Computed values

| formula | space group | system | method | remark | result |
|---|---|---|---|---|---|
| alpha-Ta3P | - | (1 1 0) slab, Ta-terminated, with 2 Ta beneath | r²SCAN | - | electron work function 3.49 eV |
| defect chalcopyrite ZnGa2Te4 | I-4 | Ga_Zn defect | HSE | further charges may be stable | trap level E_t − E_v (1+/1-) 1.62 eV; trap depth E_c − E_t (1+/1-) 0.18 eV |
| ordered Ga0.5Al1.5O3 | R-3 | N_O defect, on the 18f position with (x, y, z) = (0.01, 0.71, 0.37) | r²SCAN with HSE06 band edges | further charges may be stable | trap level E_t − E_v (3+/2+) 0.89 eV; trap depth E_c − E_t (3+/2+) 6.00 eV; trap level E_t − E_v (2+/0) 1.31 eV; trap depth E_c − E_t (2+/0) 5.58 eV; trap level E_t − E_v (0/1-) 2.78 eV; trap depth E_c − E_t (0/1-) 4.10 eV |
| BaZrO3 | I4/mcm | Ni_Zr defect | r²SCAN with HSE06 band edges | further charges may be stable | zero-phonon energy for electron capture at a centre of charge 0 2.98 eV; reorganisation energy λ for electron capture by a centre of charge 0 1.08 eV; mean phonon energy of the q → q − 1 electron-capture transition with q = 0 67 meV; Huang–Rhys factor (lower bound) for electron capture in the 0 charge state 16.1; classical barrier for nonradiative electron capture in the 0 charge state 0.84 eV; luminescence peak if a centre of charge 0 captures an electron radiatively 1.90 eV |
| Cu2Hg0.5Fe0.5GeS4 | I-42m | random alloy | r²SCAN | - | mixing energy 3.4 meV atom⁻¹; mixing enthalpy interaction parameter 0.107 eV per shared site; spin magnetisation per atom 0.00 Bohr magnetons per atom; volumetric mass density 4.95 g cm⁻³; excess volume relative to Vegard's law -0.1 % |
| Si2N2O | Cmc21 | B on Si's site next to interstitial H | HSE | - | association energy for Fermi energy at the valence band edge (energy released on pairing) 0.35 eV; association energy for Fermi energy at mid-gap (energy released on pairing) 1.57 eV; association energy for neutral pair from neutral constituents (energy released on pairing) 4.89 eV |
| MgAl2Si2 | P-3m1 | neutral Al vacancy, Al-rich | r²SCAN | - | unrelaxed E_form 1.91 eV |
| alpha-La2W2O9 | - | La_W defect, 2i Wyckoff site with reduced coordinates (0.34, 0.35, 0.8) | DD-RSH-CAM | - | trap level E_t − E_v (3+/2+) 1.23 eV; trap depth E_c − E_t (3+/2+) 4.36 eV; trap level E_t − E_v (2+/1+) 2.22 eV; trap depth E_c − E_t (2+/1+) 3.37 eV; trap level E_t − E_v (1+/0) 2.68 eV; trap depth E_c − E_t (1+/0) 2.91 eV |
| AgCuZnSnTe4 | I-4 | F_Te defect, growth conditions giving the lowest defect formation energy | r²SCAN+rVV10 with HSE06 band edges | further charges may be stable | formation energy with the Fermi level at midgap 1.71 eV |
| monoclinic HfO2 | P21/c | Si_i defect | r²SCAN with HSE06 band edges | further charges may be stable | trap level E_t − E_v (4+/2+) 3.18 eV; trap depth E_c − E_t (4+/2+) 2.51 eV; trap level E_t − E_v (2+/0) 4.55 eV; trap depth E_c − E_t (2+/0) 1.14 eV |
| chalcopyrite CdGeP2 | I-42d | P vacancy | HSE | - | trap level E_t − E_v (1+/0) 0.50 eV; trap depth E_c − E_t (1+/0) 1.17 eV; trap level E_t − E_v (0/1-) 0.76 eV; trap depth E_c − E_t (0/1-) 0.91 eV |
| CuZn2AlTe4 | I-42m | Co_Zn defect, growth conditions giving the lowest defect formation energy | r²SCAN+rVV10 with HSE06 band edges | - | E_form at the VBM (q = 0) 0.33 eV; E_form at the VBM (q = -1) 1.62 eV; E_form at the VBM (q = -2) 4.44 eV |